Calculated properties

* Zn₂SnO₄ (P₄₁₂₂) doped with Mo on 6.25% of the Sn sites (7.7×10²⁰ cm⁻³), periodic array of neutral dopants, at the undoped r2SCAN lattice, no spin-orbit coupling: LAK on r2SCAN geometries (remark: not checked against measurements) calculated majority-channel Mo d gap-level centroid, E − E_VBM 1.65 eV, calculated minimum energy of the spin-majority Mo d level in the band gap, measured from the valence band maximum 1.56 eV, calculated upper edge of the majority-spin Mo d in-gap level relative to the VBM 1.74 eV, electron filling of the spin-majority Mo d-derived gap level 100 %, Mo weight of the majority-spin Mo d level in the band gap 72 %
* aqueous-phase reaction of NH₂O⁻ with SiH(OH)₂-SiH₃ (Si cluster model) that breaks the Si-Si bond, 3 further explicit waters, etchant at 1 mol/L, associative path: DLPNO-CCSD(T)/CBS//B3LYP-D4 plus ωB97M-V/SMD solvation (remark: this method missed its lab check) free energy of the product complex with respect to the isolated reactants at 25 °C -123.3 kJ mol⁻¹
* hydroxylated wurtzite ZnO(0001), with 5.6 bridging OH per nm², surface Zn atom (bonded to 4 O; 1.3 Å below the adsorbate-free surface's top heavy atom; one of 3 alike) beside intact adsorbed Mo(CO)6, coverage 0.92 per nm²: HSE06 ΔSCF on r2SCAN+rVV10 geometries (remark: its lab check passed, but had no case like this; the slab has an unscreened polarization field; the slab's own field lowers the top's lines by roughly 0.2 eV against the substrate's; its calibration, in a metal, may not carry over; a bond of the surface opens) binding energy Eb of the zinc 2p3/2 level with respect to the vacuum level of the surface without adsorbates (calibrated to one measured line) 1024.49 eV
* gaseous AsMe(NEt2), name: (diethylamido)(methyl)arsenic: ωB97M-V//ωB97X-D3(BJ) (remark: not checked against measurements) AEA 0.71 eV
* interstitial hydrogen near the Si(001)/SiO₂ interface (model 2), 1.3 Å into the Si from interface 1, bonded to 2 Si at charge +1, bonded to 1 Si at charge -1: DFT (r2SCAN) (remark: one site in one model; the same calculation in HSE06 missed its lab check) E(+1/0) − EV, with EV of Si 0.29 eV, E(0/-1) − EV, with EV of Si 0.63 eV
* amorphous Ga-Zn oxide (Ga:Zn = 5:1), O atom (bonded to 2 Ga and 1 Zn; 3.84 Å from the defect) at interstitial H (charge +1; as a hydroxyl; nearest metals Ga at 2.4 Å, Zn at 2.6 Å, Ga at 2.6 Å, Zn at 3.1 Å and Ga at 3.1 Å): DFT (r2SCAN) (remark: such values missed their lab check; a learned potential made the glass; includes a lasting rearrangement of the glass) oxygen-17 quadrupolar coupling C_Q 5.68 MHz, quadrupole asymmetry parameter η 0.42
* NH₂NH adsorbed on the (0001) surface of Ru precovered with 1.3 chd per nm², 1.59 nm² cell, chd: 1,3-cyclohexadiene: rev-vdW-DF2 (remark: this method missed its lab check on clean surfaces; the search may have missed a lower arrangement of the layer; the clean surface's cell may differ in width) ΔΔE_ads vs. clean surface (positive = weaker binding) 0.25 eV
* one Si atom on free-standing graphene with a 21.8° tilt boundary of pentagons and heptagons: rev-vdW-DF2 on r2SCAN+rVV10 geometries (remark: barely checked against measurements; a lower site may be missing) adsorption energy at the most favorable site (isolated-atom reference, positive if exothermic) 1.72 eV, energy relative to an adatom on the pristine sheet, at its deepest site -1.04 eV
* rhombohedral LaAlO3 [R-3c], Cu on Al's site, net spin 0 μB at charge +2 and 1 μB at charge +1: HISS (remark: the spin is unsure; a lower electronic state was found; such values missed their lab check) Franck–Condon relaxation energy in charge state +2 after a vertical transition from charge state +1 0.85 eV, Huang–Rhys factor on the q = +2 potential energy surface, starting from the q = +1 structure 17, effective phonon energy ħΩ in charge state +2, along the +2/+1 configuration coordinate 40 meV, Franck–Condon relaxation energy in charge state +1 after a vertical transition from charge state +2 1.00 eV, Huang–Rhys factor on the q = +1 potential energy surface, starting from the q = +2 structure 20, effective phonon energy ħΩ in charge state +1, along the +2/+1 configuration coordinate 43 meV
* gas-phase ion-pair formation e⁻ + SeCl(NMe2) → SeCl⁻ + NMe2⁺ (rearranged) + e⁻: r2SCAN-D4//ωB97X-D3(BJ) (remark: not checked against measurements) minimum energy thermochemically required for the reaction at 0 K 5.84 eV
* the reactant complex of the gas-phase ligand exchange Sn(CH3)2Cl2 + Al(CH3)3 → Sn(CH3)3Cl + Al(CH3)2Cl, singlet: r2SCAN-D4//ωB97X-D3(BJ) (remark: not checked against measurements) H − H(separated reactants) at 298 K -44.4 kJ mol⁻¹
* clean (100)-oriented TiN surface, Al atom (in C4H10AlO; bonded to O and C, and to 2 N and 2 Ti of the surface) of the adsorbed product of the step AlMe2(OiPr) → AlMe(OiPr)* + Me*, coverage 0.86 per nm²: r2SCAN+rVV10 (remark: the program warned about the relaxation's electronic state; the product may have lower forms) z coordinate relative to the highest non-hydrogen atom of the slab without adsorbate 1.7 Å
* cleavage of the Ge-O bond in GeF₃-OSi(OH)₃ (a model cluster for Ge silicate) by aqueous H₃PO₄, 3 further explicit waters, etchant at 1 mol/L, associative path: ωB97M-V/C-PCM//B3LYP-D4 (remark: this method missed its lab check; the change with temperature is unreliable) decadic logarithm of the Eyring–Polanyi rate per bond in s⁻¹ at 80 °C with etchant at 1 mol dm⁻³ 3.0, decadic logarithm of the Eyring–Polanyi rate per bond in s⁻¹ at 160 °C with etchant at 1 mol dm⁻³ 4.7
* In-site vacancy near the interface of Al₂O₃ atop In-terminated InP(001), 0.2 Å into the InP from interface 1, the upper cation-terminated (001) face of InP against Al2O3, at a site bonded to 3 O + 2 P: DFT (r2SCAN) (remark: one site in one model; a metastable level in HSE06; not converged with the cell's size; a charge may be bound only by the small cell; the same calculation in HSE06 missed its lab check) -2/-3 CTL relative to the InP VBM 0.88 eV
* a bilayer of GaSe-type GaInTe2 (Te-In-Ga-Te from the bottom) on GaSe-type GaInTe2 (Te-Ga-In-Te from the bottom) in AbbA CbbC stacking, sites lettered from the bottom, anions in capitals: r2SCAN+rVV10 (remark: not checked against measurements) energy vs. the AbbA BaaB stacking 4.25 meV per unit cell, interlayer gap Δz between the interfacial atomic planes 3.435 Å, interlayer shear frequency ωS in the rigid-layer model 11.3 cm-1, rigid-layer breathing mode frequency 19.3 cm-1
* V_P + H near the interface of In₀.₅Ga₀.₅As strained to the in-plane lattice of InP(001), 2.3 Å into the InP from interface 1: DFT (r2SCAN) (remark: one site in one model; not checked against measurements) H binding energy relative to the gas-phase atom (positive when bound, electron chemical potential at the In₀.₅Ga₀.₅As CBM) 2.36 eV
* slab model of the orthorhombic Pca21 Hf₀.₅Zr₀.₅O₂ (001) surface (free-standing, 6 cation layers), polar axis c, Hf and Zr in alternate planes, 1×2 cell, with 2 × (OH⁻ added on the positive face and H⁺ added on the negative face), doped with 1 Mg for Hf and 1 O vacancy per 53 Å² cell, dopants in the middle layers: r2SCAN+rVV10 (remark: not checked against measurements; the doped film is only metastable; sensitive to the arrangement of H; the k-mesh can miss a band edge) IP of the P+ surface 6.48 eV, E_vac − E_VBM at the negative polar surface 5.89 eV, electron affinity of the positive polar surface 2.61 eV, electron affinity (EA) on the face with negative polarisation charge 2.02 eV, calculated band-gap energy (counting any surface states) 3.87 eV
* Ir(acac)3 adsorbed on Ir(111) precovered with 23.6 B per nm², 1.61 nm² cell, acac: acetylacetonate: rev-vdW-DF2 (remark: this method missed its lab check on clean surfaces; the search may have missed a lower arrangement of the layer; the clean surface was searched harder than the layer) ΔΔE_ads vs. clean surface (positive = weaker binding) 0.52 eV
* In-Ga-Zn oxide (amorphous, 10:1:1 metal atomic ratio), O atom (bonded to 3 In; 3.99 Å from the defect) at an O vacancy (charge +2; the missing O was bonded to 2 In and 1 Zn; nearest metals Zn at 2.2 Å, In at 2.3 Å, In at 2.9 Å, Ga at 3.0 Å and In at 3.6 Å): DFT (r2SCAN) (remark: not checked against measurements; a learned potential made the glass; without the cell's charged background, about 0.2 eV higher per unit of positive charge; with the core hole its sign may differ) initial-state O 1s core-level shift (CLS) from the mean O binding energy in the defect-free film -0.01 eV, initial-state ΔBE(O 1s) vs. the same atom without the defect 0.10 eV
* Li-for-Mo substitution in amorphous Mo₂C, mean over sites: RPBE on r2SCAN geometries (remark: not checked against measurements; a learned potential made the glass; only 1 site gave a value; sites were chosen for an easy hop of the host's atom) binding energy to a neighboring Mo vacancy (positive = attractive) 0.36 eV, Em (hop into adjacent Mo vacancy) 0.11 eV, activation energy of the vacancy hop relative to that of Mo itself (difference in barriers minus vacancy binding) -1.02 eV
* gas-phase dissociative ionization e⁻ + MoCpMe(CO) → MoMe(CO)⁺ + Cp + 2 e⁻: CCSD(T)//ωB97X-D3(BJ) (remark: not checked against measurements; some of this molecule's thresholds have a large triples correction; a ground state's spin is unsure) minimum energy thermochemically required for the reaction at 0 K 10.98 eV
* orthorhombic antimony triselenide, point defect Pd_Sb, on the 4c site with 5 Se neighbours at a mean 2.84 Å: r2SCAN+rVV10 palladium Bader net charge at a total defect charge of +1 0.34 e, palladium Bader net charge at a total defect charge of 0 0.31 e, palladium Bader net charge at a total defect charge of -1 0.24 e, palladium Bader net charge at a total defect charge of -3 -0.12 e
* ferroelectric lithium niobate, point defect Cd_Li: DD-RSH-CAM r_min(Cd–O), charge state q = +1 2.16 Å, Δr(Cd) from the lattice site, q = +1 0.23 Å, r_min(Cd–O), charge state q = 0 2.17 Å, Δr(Cd) from the lattice site, q = 0 0.18 Å
* silicon-I, (Te_Si–Pt_Si) defect complex, charge +1, spin 1/2, about Cs symmetry, nucleus: Pt with 3 Si at 2.32 to 2.33 Å and 1 Te at 2.59 Å, part of the defect and with the most spin: PBEsol on HSE06 geometries Voronoi spin population of the atom 0.158 electrons
* a 3-layer stack of α-In2Se3-type Ga2Se3 (fourfold side up) in AcBbA BaCcB CbAaC stacking, sites lettered from the bottom, anions in capitals: r2SCAN+rVV10 (remark: rough, as the gap is nearly or fully closed) distance between neighboring atomic planes at the interface of layers 1 and 2 from the bottom 3.267 Å, distance between neighboring atomic planes at the interface of layers 2 and 3 from the bottom 3.268 Å
* the reaction CNH2* → NH2* + C* on Al-terminated NiAl(100): rev-vdW-DF2 r(C···N) of the scissile bond in the transition structure 2.01 Å, ν‡ (magnitude of the imaginary frequency, fixed slab) 372 cm-1, Q_ads^TS (Bader, net) -2.50 e, ZPE(TS) − ZPE(reactant state) -0.08 eV
* monoclinic zirconium dioxide, point defect Ir_Zr, charge +1, spin 1, about C1 symmetry, nucleus: Zr with 7 O at 2.04 to 2.39 Å, 3.37 Å from the atom with the most spin: PBEsol on HSE06 geometries (remark: hardly checked against measurements for such a metal; the ground state is unsure; the isotropic part is numerically unsure by about 3 MHz; the isotropic part lacks core polarization) ⁹¹Zr Fermi contact term A_iso -9.25 MHz
* Ti2AlN [P63/mmc], Cl trapped at a vacancy of Ti, Cl next to 3 Ti, one Al atom moved from its own site to a site of Ti, including the vacancy's formation, Cl taken from Cl2 gas, removed Ti referred to the pure element: DFT (r2SCAN) (remark: not checked against measurements) solution energy without ZPE correction 3.04 eV, E_sol (with ZPE) 3.07 eV
* Si₂CN₄ (silicon carbodiimide nitride) [Aea2], point defect Pd_Si: r2SCAN with HSE06 band edges (remark: such peaks were too low in GaN) emission maximum assuming radiative hole capture by a center of charge -2 2.65 eV
* short-circuited Mo(110)/HfO₂(001)/Mo(110) capacitor with a polar Pca2_1 film, 8 cation planes thick, bcc Mo strained to fit the film, abrupt single-domain model, polarization counted from cubic fluorite, with 1/2 O added for each outermost cation at its top interface, polarized toward the top interface: PBEsol with a finer k-mesh on r2SCAN+rVV10 geometries (remark: not checked against measurements; includes any change in the interface's reconstruction) energy of the oxidized interface relative to the stoichiometric one (uncorrected, referenced to O₂ at 0 K) -4.07 eV per O added
* aqueous oxidation of the Si-Sb bond of SiH2(OH)-SbH2 (a cluster model of antimony-doped silicon) by H2O2 with F⁻, 3 further explicit waters, etchant at 1 mol/L, its parts already together, multistep oxidation: ωB97M-V/SMD//B3LYP-D4 (remark: this method missed its lab check; a structure keeps a stray imaginary mode) ΔE_elec of the reactant complex vs. separated reactants -41.5 kJ mol⁻¹
* SiH₄ on Rh(211) precovered with C5HF6O2 (hfac) at 1.7 per nm², 1.78 nm² cell, hfac: hexafluoroacetylacetonate: rev-vdW-DF2 (remark: an adsorbed state may be short-lived; only a state on top of the layer, and a chemisorbed one may have been missed; it may split as it lands; the layer has a lower arrangement that the search missed) silicon–hydrogen bond length in the adsorbate 1.49 Å